DFT results

B2 TiRu by PBEsol -> N(E) within ~0.2 eV of EF 0.269 states/eV per atom, Voigt–Reuss–Hill shear modulus 117.7 GPa, VRH-averaged elastic modulus E 302.5 GPa, elastic modulus C11 451.4 GPa, elastic modulus C12 126.7 GPa, elastic modulus C44 94.66 GPa
LiFe6P4 (P-6m2) by PBE -> calculated band gap 0.00 eV
WMo2ReS8 (P3m1) by r2SCAN -> N(E) within ~0.4 eV of EF 0.191 states/eV per atom, spin polarization near the Fermi level 56.19 %, maximum site-projected spin moment 0.623 Bohr magnetons
C15 NaPt2 (Fd-3m), at a pressure of 2.5 GPa by PET-OMat-S (machine-learned potential) (remark: without LO-TO splitting) -> ω_max(Γ) 242 1/cm